Calculated properties

Au3GeP7 [P2_1/m] / r2SCAN + spin-orbit coupling (remark: The undoped crystal's own electrons and holes change the coefficient by 10 μV/K or more up to 10²⁰ per cm³ at 300 K, up to 10²¹ at 600 K and up to 10²¹ at 900 K, and the second set's often at heavier doping and lower temperature too. Those values hang on the overlap, and on giving electrons and holes the same relaxation time. r2SCAN can close a real gap. HSE06 gives these bands no gap) / intrinsic σ/τ at 300 K 23 ×10¹⁸ per Ω m s / intrinsic σ/τ at 600 K 26 ×10¹⁸ per Ω m s / intrinsic σ/τ at 900 K 29 ×10¹⁸ per Ω m s
BiTeSe [C2/m] / r2SCAN + spin-orbit coupling (remark: The undoped crystal's own electrons and holes change the coefficient by 10 μV/K or more up to 10¹⁹ per cm³ at 600 K and up to 10²⁰ at 900 K, and the second set's often at heavier doping and lower temperature too. Those values hang on the gap, and on giving electrons and holes the same relaxation time. r2SCAN usually makes a gap too narrow. HSE06 gives these bands a gap of 0.33 eV) / intrinsic σ/τ at 300 K 0.019 ×10¹⁸ per Ω m s / intrinsic σ/τ at 600 K 0.80 ×10¹⁸ per Ω m s / intrinsic σ/τ at 900 K 3.7 ×10¹⁸ per Ω m s
α-GeS / HSE06 + spin-orbit coupling / intrinsic σ/τ at 900 K 0.00043 ×10¹⁸ per Ω m s
DyAsS [Pnma] / r2SCAN + spin-orbit coupling (remark: The undoped crystal's own electrons and holes change the coefficient by 10 μV/K or more up to 10¹⁹ per cm³ at 300 K, up to 10¹⁹ at 600 K and up to 10²⁰ at 900 K, and the second set's often at heavier doping and lower temperature too. Those values, of which some even have their sign reversed, hang on the gap, and on giving electrons and holes the same relaxation time. r2SCAN usually makes a gap too narrow. In the DFT code and without spin-orbit coupling, HSE06 gives these bands a gap of 0.03 eV) / intrinsic σ/τ along the a axis at 300 K 0.041 ×10¹⁸ per Ω m s / intrinsic σ/τ along the a axis at 600 K 0.18 ×10¹⁸ per Ω m s / intrinsic σ/τ along the a axis at 900 K 0.40 ×10¹⁸ per Ω m s / σbb/τ at zero doping and T = 300 K 4.8 ×10¹⁸ per Ω m s / σbb/τ at zero doping and T = 600 K 20 ×10¹⁸ per Ω m s / σbb/τ at zero doping and T = 900 K 37 ×10¹⁸ per Ω m s
ZnO [P6_3mc] / r2SCAN + spin-orbit coupling (remark: The undoped crystal's own electrons and holes change the coefficient by 10 μV/K or more up to 10¹⁸ per cm³ at 900 K, and the second set's often at heavier doping and lower temperature too. Those values hang on the gap, and on giving electrons and holes the same relaxation time. r2SCAN usually makes a gap too narrow. HSE06 gives these bands a gap of 2.42 eV) / intrinsic σ/τ along the a axis at 600 K 0.00012 ×10¹⁸ per Ω m s / intrinsic σ/τ along the a axis at 900 K 0.0086 ×10¹⁸ per Ω m s / relaxation-time-normalized electrical conductivity of the undoped crystal parallel to the c axis at 600 K 0.00012 ×10¹⁸ per Ω m s / relaxation-time-normalized electrical conductivity of the undoped crystal parallel to the c axis at 900 K 0.0087 ×10¹⁸ per Ω m s
Sr5As2P6 [C2/m] / HSE06 + spin-orbit coupling / intrinsic conductivity normalised by the scattering time τ along the axis of highest σ at 900 K 0.00033 ×10¹⁸ per Ω m s / intrinsic conductivity per relaxation time σ/τ at 900 K along the second most conductive axis 0.00026 ×10¹⁸ per Ω m s / undoped conductivity-to-relaxation-time ratio in the third most conductive principal direction at 900 K 0.00017 ×10¹⁸ per Ω m s
HgP2 [Pna2_1] / HSE06 + spin-orbit coupling / intrinsic σ/τ along the a axis at 900 K 8e-05 ×10¹⁸ per Ω m s / σbb/τ at zero doping and T = 900 K 8.3e-05 ×10¹⁸ per Ω m s / relaxation-time-normalized electrical conductivity of the undoped crystal parallel to the c axis at 900 K 9.8e-05 ×10¹⁸ per Ω m s
ZnSc2S4 thiospinel / HSE06 + spin-orbit coupling / intrinsic σ/τ at 900 K 0.00042 ×10¹⁸ per Ω m s
TaO2 [I4_1/a] / HSE06 + spin-orbit coupling / intrinsic σ/τ along the a axis at 900 K 0.0035 ×10¹⁸ per Ω m s / relaxation-time-normalized electrical conductivity of the undoped crystal parallel to the c axis at 900 K 0.0044 ×10¹⁸ per Ω m s
2H-WSe2 / HSE06 + spin-orbit coupling / intrinsic σ/τ at 900 K 0.0023 ×10¹⁸ per Ω m s
Zr3TiS8 [R-3m] / HSE06 + spin-orbit coupling / intrinsic σ/τ at 900 K 0.0047 ×10¹⁸ per Ω m s
epsilon-In2S3 / r2SCAN + spin-orbit coupling (remark: The undoped crystal's own electrons and holes change the coefficient by 10 μV/K or more up to 10¹⁸ per cm³ at 900 K, and the second set's often at heavier doping and lower temperature too. Those values hang on the gap, and on giving electrons and holes the same relaxation time. r2SCAN usually makes a gap too narrow. HSE06 gives these bands a gap of 1.40 eV) / intrinsic σ/τ along the a axis at 600 K 0.00053 ×10¹⁸ per Ω m s / intrinsic σ/τ along the a axis at 900 K 0.026 ×10¹⁸ per Ω m s / relaxation-time-normalized electrical conductivity of the undoped crystal parallel to the c axis at 600 K 0.00054 ×10¹⁸ per Ω m s / relaxation-time-normalized electrical conductivity of the undoped crystal parallel to the c axis at 900 K 0.027 ×10¹⁸ per Ω m s